Simulation summary

amorphous In-Ga-Zn oxide (In:Ga:Zn = 1:2:1), O atom (bonded to 2 In and 1 Ga; 3.60 Å from the defect) at interstitial H (charge -1; as a hydroxyl; nearest metals In at 2.6 Å, Ga at 2.6 Å, In at 2.6 Å, Ga at 2.9 Å and Ga at 3.3 Å)
functional: r2SCAN meta-GGA
remark: such values missed their lab check; a learned potential made the glass; metals trap two of the electrons, and in HSE06 such forms are almost never as stable as charge +1; includes a lasting rearrangement of the glass
C_Q(¹⁷O): 5.53 MHz
EFG tensor asymmetry: 0.71

amorphous InGaZnO4 (cooled at 270 K/ps), O atom (bonded to 3 In and 1 Zn at 2.05 to 2.34 Å), defect-free, quenched sample 7
functional: r²SCAN with semicore states
remark: such values missed their lab check; a learned potential made the glass
C_Q(¹⁷O): 2.12 MHz

amorphous In-Ga oxide (In:Ga = 1:1), O atom (bonded to 2 In and 2 Ga; 2.82 Å from the defect) at an O vacancy holding one H (charge -1; as H on metal; the missing O was bonded to 3 In; nearest metals In at 1.7 Å, In at 1.9 Å, In at 2.4 Å, Ga at 3.4 Å and In at 3.4 Å)
functional: LAK on r²SCAN geometries
remark: such values missed their lab check; a learned potential made the glass; metals trap two of the electrons, and in HSE06 such forms are almost never as stable as charge +1
C_Q(¹⁷O): 2.98 MHz

amorphous oxide of In and Zn in the atomic ratio 1:3, O atom (bonded to 2 In and 2 Zn; 2.68 Å from the defect) at interstitial H (charge -1; as a hydroxyl; nearest metals Zn at 2.6 Å, In at 2.7 Å, In at 2.8 Å, Zn at 2.9 Å and Zn at 2.9 Å)
functional: r2SCAN meta-GGA
remark: such values missed their lab check; a learned potential made the glass; it may ionize in a larger cell; metals trap two of the electrons, and in HSE06 such forms are almost never as stable as charge +1
C_Q(¹⁷O): 3.49 MHz
EFG tensor asymmetry: 0.76